DFT results

## bare m-HfO2(-111) surface, ordered monolayer of the alcohol C10H5F17O (R-OH → RO* + H*, R = 1H,1H,2H,2H-perfluorodecyl, H* on a surface anion), areal density 2.29 nm⁻², 1-molecule supercell
BEEF-vdW on rev-vdW-DF2 geometries results
remark: this kind of calculation missed its lab check; such changes were mostly too negative
vacuum level shift ΔE_vac on coating, excluding band bending: -1.14 eV